r2SCAN molecular dynamics predicts that the recoil ejection of Nb from the surface of clean (100) surface of niobium (one recoil event of 7.7 eV, momentum normal to the surface and toward the vacuum, outermost Nb held to the surface by 9 Nb–Nb bonds, 0.87 nm² cell at 0 K) has a peak magnitude of the restoring force acting on the Nb recoil of 2.69 eV/Å, an outward z-displacement of Nb at max. force of 1.37 angstrom, an ejection angle from the surface normal as the Nb clears the surface of 1 degrees, a lateral kinetic energy of the Nb atom as it clears the surface of 0.00 eV, a kinetic energy of the substrate when Nb clears the surface of 0.16 eV and a Δr_max of the slab atoms as the ejected Nb comes clear of 0.36 angstrom.
optB86b-vdW on r2SCAN geometries predicts that Os dissolved in tetragonal Al3Ti in I4/mmm (chemical-potential range limited by precipitation of the pure elements or by vacancies forming spontaneously, without other compounds as competing phases) (remark: the same calculation in r2SCAN missed its lab check; this route is in doubt) has a Ti-rich equilibrium activation enthalpy of diffusion via V_Al, with its most stable site as the zero of energy of 2.76 eV and a Q (V_Al mechanism, equilibrium, Al-rich, from the most stable site) of 4.85 eV.
HSE06 hybrid DFT gives the Tc(Al) defect in alpha-Al2O3 (charge 0, spin 1, about C1 symmetry, nucleus: Al with 6 O at 1.85 to 1.99 Å, 3.53 Å from the atom with the most spin) (remark: the isotropic part lacks core polarization) a ²⁷Al Fermi contact coupling A_iso of 6.51 MHz and a ²⁷Al anisotropic hyperfine constant b (A∥ = a + 2b) of 0.82 MHz.
HSE06 hybrid DFT gives N_O near the Al2O3/Al0.25Ga0.75N(0001) interface (4.5 Å into amorphous Al2O3 from interface 2 (N face, (000-1), of Al0.25Ga0.75N), site bonded to 3 Al) (remark: one site in one model; this method missed its lab check) an effective correlation energy U_eff at charge state 0 of 0.69 eV.
r2SCAN meta-GGA predicts that interstitial Ti in Si-rich a-SiN:H (13 at.% H) (charge: 0, configurational average over supercells) (remark: not checked against measurements; the glass is a bond-switching model; an electronic state is unsure; a lower path may be missing) has a ΔE‡ for 10 Å migration from the lowest-energy site of 3.35 eV.
ωB97M-V//ωB97X-D3(BJ) gives the protonolysis reaction GeH2(OH)2(g) + H2O(g) → GeH(OH)3(g) + H2(g) an Eckart transmission coefficient for the highest-energy transition state at 100 °C of 4.5, an Eckart transmission coefficient for the highest-energy transition state at 200 °C of 2.3, an Eckart transmission coefficient for the highest-energy transition state at 300 °C of 1.7 and an Eckart transmission coefficient for the highest-energy transition state at 400 °C of 1.5.
PBE0-D3(BJ)//ωB97X-D3(BJ) predicts that the gas-phase dissociative ionization e⁻ + AsMe2(tBu) → AsMe(tBu)⁺ + CH3 + 2 e⁻ (remark: not checked against measurements) has a reaction threshold energy from thermochemistry at 0 K of 9.95 eV.
binary-encounter-Bethe (BEB) theory on Hartree-Fock orbitals with an ωB97M-V threshold gives gaseous Ga(OMe) (name: methoxogallium) (remark: this method missed its lab check) a maximum total ionisation cross section by electron impact of 7.52 Å².
DD-r2SCAN predicts that the B(Si)-Cu(i) complex in alpha-quartz SiO2 (total spin moment of 1 μB in the +1 charge state and 0 μB in the 0 charge state) (remark: one vibration describes it poorly; such values missed their lab check) has a HR factor, q = +1, starting at the q = 0 geometry of 64, an effective phonon energy ħΩ in charge state +1, along the +1/0 configuration coordinate of 16 meV, a HR factor, q = 0, starting at the q = +1 geometry of 71, an effective phonon energy ħΩ in charge state 0, along the +1/0 configuration coordinate of 15 meV, a FWHM at 0 K of the luminescence from electron capture by a centre of charge +1 of 0.55 eV and an emission FWHM at 0 K for hole capture in charge state 0 of 0.54 eV.
PBEsol on HSE06 geometries predicts that the F(O)-Mg(Hf) complex in ordered Hf0.5Zr0.5O2 in Pc (polar orthorhombic phase, Hf and Zr in alternate (001) planes, charge 0, spin 1/2, on the O site with 1 Hf and 2 Zr at a mean 2.11 Å, about C1 symmetry, nucleus: O with 1 Mg at 2.10 Å, 1 Hf at 2.26 Å and 1 Zr at 2.27 Å, with the most spin) (remark: this charge is never the stable one) has a ¹⁷O hyperfine coupling (A_xx + A_yy + A_zz)/3 of -24.4 MHz, an axial component of the ¹⁷O hyperfine tensor, (A∥ − A_iso)/2 of -91.2 MHz, a nuclear quadrupole coupling constant of ¹⁷O of -9.76 MHz and a N↑ − N↓ in the atom's Voronoi cell of 0.621 electrons.
LAK on r2SCAN geometries gives a Zn atom (bonded to 5 O; 3.70 Å from the defect) at an O vacancy holding one H (charge +1; as H on metal; the missing O was bonded to 5 Zn; nearest metals Zn at 1.9 Å, Zn at 2.0 Å, Zn at 2.1 Å, Zn at 2.4 Å and Zn at 2.5 Å) in In-Zn-O in the amorphous phase (In:Zn at. ratio 1:2) (remark: such values missed their lab check; a learned potential made the glass) a nuclear quadrupole coupling constant C_Q of ⁶⁷Zn of -32.8 MHz.
r2SCAN on HSE06 geometries gives Cl on O's site next to interstitial H in monoclinic ZrO2 in P21/c (charge +1, spin 1/2, on the O site with 3 Zr at a mean 2.09 Å, about C1 symmetry, nucleus: Zr with 7 O at 2.05 to 2.29 Å, 3.17 Å from the atom with the most spin) (remark: this charge is never the stable one) a N↑ − N↓ in the atom's Voronoi cell of 0.135 electrons.